PBEsol gives a freestanding sheet of TiHf₃SSe₇ (+1% biaxial strain in its plane) an ionisation energy of 5.52 eV.